First-principles data

r2SCAN+rVV10 gives N2O adsorbate on a bare α-Al2O3(0001) slab (coverage 0.73 × 10¹⁴ cm⁻², molecular state) a length of the shortest adsorbate-to-surface O-Al bond of 2.04 Å, a maximum change in N–O bond length upon adsorption of 0.023 Å and a largest change in N-N bond length on adsorption of -0.012 Å.
vdW-DF2 gives hexafluoroacetylacetone (enol) adsorbed on bare NiAl(110) (coverage 1.08 per nm², intact) a length of the shortest adsorbate-to-surface O-Al bond of 1.86 Å.
r2SCAN+rVV10 predicts that HCOOH adsorbed on bare AlN(10-10) (coverage 1.08 per nm², intact) (remark: at best metastable, as a reacted form is lower in r2SCAN+rVV10) has a length of the shortest adsorbate-to-surface O-Al bond of 1.76 Å, a length of the shortest adsorbate-to-surface C-N bond of 1.50 Å, a minimum H-bond length, adsorbate O-H···N (H···acceptor distance) of 2.11 Å, a maximum change in C–O bond length upon adsorption of 0.205 Å, a maximum change in O–H bond length upon adsorption of 0.009 Å and a maximum change in C–H bond length upon adsorption of 0.000 Å.